Computed values

When the (As_Si–Pt_Si) defect complex in c-elemental silicon (net spin moment: 1 μB for charge 0, 2 μB for charge -1) is calculated with r2SCAN meta-GGA (remark: the spin is unsure; one charge would lose its carrier to a band; from an extrapolated curve; such barriers missed their lab check, and real ones can be far lower), the E_b,p (classical, CC diagram, q = -1 before capture) is 2.31 eV.

When the (F_N–V_Ga) defect complex in wurtzite gallium mononitride in P63mc (net spin moment: 2 μB for charge +1, 1 μB for charge 0) is calculated with HSE06 hybrid DFT (remark: the spin is unsure; the carrier moves to other atoms on the way, and a lower barrier may exist; the carrier changes its orbital on the way; such barriers missed their lab check, and real ones can be far lower), the E_b,p (classical, CC diagram, q = 0 before capture) is 0.41 eV and the Marcus barrier for valence-band hole capture by the 0 charge state is 0.15 eV.

We ran r2SCAN meta-GGA on the (S_C–N_i) defect complex in 4H-carborundum (C(h) site, total magnetization 0 μ_B (q = +1) and 1 μ_B (q = 0), metastable structure at q = 0) (remark: one charge is never the lowest (negative U); such barriers missed their lab check, and real ones can be far lower) and found that its E_b,p (classical, CC diagram, q = 0 before capture) is 1.41 eV.

We ran HISS on the (V_O–V_Zr) defect complex in hafnium zirconate in Pc (O site, 1 Hf + 2 Zr neighbours at a mean 2.11 Å, net moment 1 μB at charge -1 and 0 μB at charge -2) (remark: one charge is never the lowest (negative U); such barriers missed their lab check, and real ones can be far lower) and found that its ΔE_b for electron capture, q = -1 (classical, from potential energy curves along the configuration coordinate) is 1.47 eV and its activation barrier for capture of an electron at charge -1, Marcus model is 1.43 eV.

We ran r2SCAN meta-GGA on the (N_O–V_O) defect complex in baddeleyite-type hafnium(IV) oxide (4-fold Hf-coordinated O site (mean distance 2.20 Å) and 4-fold Hf-coordinated O site (mean distance 2.20 Å), total magnetic moment 0 μB for q = -1 and 1 μB for q = -2, metastable configuration for q = -2) (remark: the pair isn't bound at some charges; one charge would lose its carrier to a band; such barriers missed their lab check, and real ones can be far lower) and found that its ΔE_b for electron capture, q = -1 (classical, from potential energy curves along the configuration coordinate) is 0.27 eV.

We ran HSE06 hybrid DFT on the (P_Si–H_i) defect complex in alpha-quartz silicon(IV) oxide (net spin moment: 0 μB for charge +2, 1 μB for charge +1) (remark: it has rearranged away from the named sites; one charge is never the lowest (negative U); the pair isn't bound at some charges; the carrier changes its orbital on the way; one vibration describes it poorly; such barriers missed their lab check, and real ones can be far lower) and found that its E_b,p (classical, CC diagram, q = +1 before capture) is 0.16 eV.

When the (N_O–V_O) defect complex in α-aluminum(III) oxide in R-3c (net spin moment: 1 μB for charge +2, 0 μB for charge +1, metastable defect configuration for charge +2) is calculated with DD-r2SCAN (remark: such barriers missed their lab check, and real ones can be far lower), the E_b,p (classical, CC diagram, q = +1 before capture) is 0.27 eV and the Marcus barrier for valence-band hole capture by the +1 charge state is 0.23 eV.

When the (F_O–V_Ga) defect complex in beta-gallium sesquioxide (with the Ga site 4-coordinated by O (⟨d⟩ = 1.84 Å) and the O site 3-coordinated by Ga (⟨d⟩ = 1.91 Å), net spin moment 3 μ_B at q = +1, 2 μ_B at q = 0, q = +1 metastable) is calculated with r2SCAN meta-GGA (remark: one charge would lose its carrier to a band; the host also self-traps holes; from an extrapolated curve; such barriers missed their lab check, and real ones can be far lower), the E_b,p (classical, CC diagram, q = 0 before capture) is 0.19 eV and the Marcus barrier for valence-band hole capture by the 0 charge state is 0.19 eV.